Simulation summary

hybrid DFT (HSE06) run on Cl on O's site in amorphous InGaZnO4 of low density (4.75 g/cm³), at an O site originally bonded to Ga at 1.88 Å, Zn at 2.01 Å, In at 2.26 Å, In at 2.45 Å (remark: a learned potential made the glass; not checked against measurements; one site in one model) finished: Fermi level, counted upwards from the conduction band minimum, at which the ion takes two electrons and parts into a neutral O vacancy and a distant ion (charge +1) = -0.17 eV
hybrid DFT (HSE06) run on Cl on O's site in amorphous In-Ga oxide (In:Ga = 1:5), at an O site originally bonded to Ga at 1.84 Å, Ga at 1.84 Å, Ga at 1.92 Å (remark: a learned potential made the glass; not checked against measurements; one site in one model; includes a lasting rearrangement of the glass) finished: Fermi level, counted upwards from the conduction band minimum, at which the ion takes two electrons and parts into a neutral O vacancy and a distant ion (charge +1) = 0.32 eV
HSE06 (relaxed in HSE06) run on F_O in a-In2O3, 4-fold O site, pre-defect In–O distances 2.12/2.13/2.26/2.36 Å (remark: a learned potential made the glass; not checked against measurements; one site in one model) finished: Fermi level, counted upwards from the conduction band minimum, at which the ion takes two electrons and parts into a neutral O vacancy and a distant ion (charge +1) = 0.65 eV
hybrid DFT (HSE06) run on Cl on O's site in amorphous In-Ga-Zn oxide (In:Ga:Zn = 5:1:6), at an O site originally bonded to In at 2.14 Å, In at 2.20 Å, In at 2.21 Å (remark: a learned potential made the glass; not checked against measurements; one site in one model; includes a lasting rearrangement of the glass) finished: Fermi level, counted upwards from the conduction band minimum, at which the ion takes two electrons and parts into a neutral O vacancy and a distant ion (charge +1) = 0.45 eV
HSE06 (relaxed in HSE06) run on F_O in amorphous In-Ga oxide (In:Ga = 1:2), parent site O, CN = 3: Ga (1.78 Å), In (2.05 Å), In (2.12 Å) (remark: a learned potential made the glass; not checked against measurements; one site in one model) finished: Fermi level, counted upwards from the conduction band minimum, at which the ion takes two electrons and parts into a neutral O vacancy and a distant ion (charge +1) = 0.21 eV
HISS run on F on O's site in amorphous Ga-Zn oxide (Ga:Zn = 2:1), at an O site originally bonded to Ga at 1.89 Å, Ga at 1.93 Å, Ga at 1.96 Å (remark: a learned potential made the glass; not checked against measurements; one site in one model; includes a lasting rearrangement of the glass) finished: Fermi level, counted upwards from the conduction band minimum, at which the ion takes two electrons and parts into a neutral O vacancy and a distant ion (charge +1) = 0.23 eV
DD-PBE0 run on Cl_O in amorphous Ga-Zn oxide (Ga:Zn = 1:1), in place of an O atom that was bonded to two Ga (1.92, 1.96 Å) and two Zn (2.00, 2.21 Å) (remark: a learned potential made the glass; not checked against measurements; one site in one model) finished: Fermi level, counted upwards from the conduction band minimum, at which the ion takes two electrons and parts into a neutral O vacancy and a distant ion (charge +1) = 0.25 eV
HSE06 (relaxed in HSE06) run on F on O's site in amorphous In-Ga-Zn oxide (In:Ga:Zn = 2:3:1), at an O site originally bonded to Ga at 1.86 Å, Zn at 2.05 Å, In at 2.10 Å, In at 2.30 Å (remark: a learned potential made the glass; not checked against measurements; one site in one model) finished: Fermi level, counted upwards from the conduction band minimum, at which the ion takes two electrons and parts into a neutral O vacancy and a distant ion (charge +1) = 0.46 eV
hybrid DFT (HSE06) run on Cl_O in amorphous Ga-Zn oxide (Ga:Zn = 5:1), in place of an O atom that had three Ga nearest neighbors at 1.85, 1.85 and 1.89 Å (remark: a learned potential made the glass; not checked against measurements; one site in one model; a lower form of another sort isn't counted) finished: Fermi level, counted upwards from the conduction band minimum, at which the ion takes two electrons and parts into a neutral O vacancy and a distant ion (charge +1) = -0.60 eV
HSE06 (relaxed in HSE06) run on F occupying the oxygen site in amorphous 2:1:3 In-Ga-Zn oxide, O site originally coordinated by two Zn at 1.85 and 2.10 Å and one In at 2.15 Å (remark: a learned potential made the glass; not checked against measurements; one site in one model) finished: Fermi level, counted upwards from the conduction band minimum, at which the ion takes two electrons and parts into a neutral O vacancy and a distant ion (charge +1) = 0.73 eV
DD-PBE0 run on Cl_O in amorphous Ga-Zn oxide (Ga:Zn = 1:2), oxygen site, original nearest neighbors: Ga 1.85 Å, Zn 1.97 Å, Zn 2.02 Å, Zn 2.12 Å (remark: a learned potential made the glass; not checked against measurements; one site in one model) finished: Fermi level, counted upwards from the conduction band minimum, at which the ion takes two electrons and parts into a neutral O vacancy and a distant ion (charge +1) = -0.54 eV
hybrid DFT (HSE06) run on F on O's site in amorphous In-Ga-Zn oxide (In:Ga:Zn = 4:2:3), at an O site originally bonded to Ga at 1.83 Å, Zn at 2.03 Å, In at 2.18 Å (remark: a learned potential made the glass; not checked against measurements; one site in one model) finished: Fermi level, counted upwards from the conduction band minimum, at which the ion takes two electrons and parts into a neutral O vacancy and a distant ion (charge +1) = 0.80 eV